First-principles data

1. c-BN, Cr_B, charge 0, spin 3/2, about C2v symmetry, nucleus: B with 4 N at 1.53 to 1.58 Å, 2.66 Å from the atom with the most spin, mean of 4 alike: DD-PBE0 on HSE06 geometries isotropic ¹¹B hyperfine coupling constant 6.30 MHz, b(¹¹B) (A∥ = a + 2b) 1.30 MHz, ∫(ρ↑ − ρ↓) dV over the atom's Voronoi cell 0.018 electrons